Computed values

Crystal, Symmetry, System, Functional, Remark, Result, lab value
Si3GeTa2, "F222, #22", -, DFT (r2SCAN), -, density 8.795 g/cm³; mean distance to the nearest neighbour 2.528 Å; lattice constant a 3.140 Å; lattice constant b 4.892 Å; lattice constant c 25.51 Å; mean distance from the Ta site to its 6 nearest neighbours 2.734 Å, -
AgIn, Cmmm, -, DFT (r2SCAN), -, density of states within about 0.2 eV of the Fermi level 0.262 states/eV per atom; mean Fermi velocity 12.81 10⁵ m/s, -
Mg3PAs, "Pmm2, #25", -, DFT-PBEsol, -, volume 22.7 Å³ per atom, -
Hf3ZrSe8, "C2/m, #12", C2/m configuration, PET-MAD-S 1.6+D3(BJ) (machine-learned potential), -, volume 25.2 Å³ per atom, -
In2AlP3, P3m1, -, PET-OMat-S (machine-learned potential), -, bulk modulus 66 GPa, -
WMo3S8, "Cm, #8", -, PBE+D3(BJ), -, formation energy -1.00 eV per atom, -
BaTiO3, Amm2, "+2.4% biaxial strain in the (100) plane, other dimensions held", revPBE, -, lowest optical phonon at the zone centre (negative if imaginary) 71.07 cm⁻¹, -
WReS3Te, P3m1, -, PBE+D3(BJ), -, formation energy -0.40 eV per atom, -
Re2S3Se, -, isolated sheet, HSE03, -, computed band gap 0.00 eV, -
Ti4MoCN4, "Imm2, #44", +2.25% uniaxial deformation along [010], SevenNet-0 (machine-learned potential), -, "energy relative to the unstrained cell 6.822 meV/atom; uniaxial stress, positive in tension 9.638 GPa", -
MnS (manganese sulfide), "R-3m, #166", -, WC, -, net magnetic moment 0.00 μB per atom, -
NbPO5, P4/nmm, +2.25% shear strain between [001] and [100], HSE06@PBE, -, computed band gap 5.31 eV, -
Cd6S5Se, "P3m1, #156", -, TASK, -, hole mass (harmonic mean over directions) 0.533 m_e, -
CdHgSe2, "P-4m2, #115", -, PBE+D3, -, bulk modulus 49 GPa, -
Ba2LaCu3O7 (La-123), "Pmmm, #47", (001) in-plane biaxial strain of +1%, DFT-PBEsol, -, lattice constant a 3.908 Å; lattice constant b 3.955 Å; lattice constant c 11.57 Å; density 6.650 g/cm³; mean distance to the nearest neighbour 2.113 Å; shortest distance from Cu to its first shell of neighbours 1.848 Å, "Ba2LaCu3O7 (La-123 structure, Pmmm): a = 3.923, c = 11.782 Å (X-ray diffraction, on the paper's own axes)"
Ga2SeS, -, isolated sheet, DFT (r2SCAN), doubtful, electron affinity 3.74 eV, -
TiMg, "Pm-3m, #221", -, DFT-PBEsol, without LO-TO splitting, highest zone-center phonon frequency 299 cm⁻¹, -
Ti2N2ClBr, Pmm2, -, revPBE, doubtful, hole mass (harmonic mean over directions) 0.301 m_e, -
K2CuAsCl6, Fm-3m, -, SevenNet-l3i5 (machine-learned potential), -, shear modulus (Hill average) 5.74 GPa; Young's modulus (Hill average) 16.26 GPa; elastic constant C11 34.42 GPa; elastic constant C12 31.44 GPa; elastic constant C44 12.87 GPa; Poisson's ratio (Hill average) 0.416, -
InSb3Se2Te4, Cm, -, PET-OMat-S+D3(BJ) (machine-learned potential), -, formation energy -0.20 eV per atom, -
NiCu9, "P-6m2, #187", -, DFT-PBEsol, -, net magnetic moment 0.01 μB per atom, -
CaCdO2, "P4/mmm, #123", "+3.6% equibiaxial strain in (001), other strain components zero", DFT-PBE, -, mean distance to the nearest neighbour 2.397 Å; shortest distance from O to its first shell of neighbours 2.397 Å; longest distance from O to its first shell of neighbours 2.489 Å, -
Zn2SSe, "P-4m2, #115", "+2.4% strain along the [001] axis, no transverse cell relaxation", DFT-PBE, -, "energy relative to the unstrained cell 3.040 meV/atom; uniaxial stress, positive in tension 2.022 GPa", -
BAl6PAs6, "Imm2, #44", -, PET-MAD-S 1.6 (machine-learned potential), -, formation energy -0.46 eV per atom, -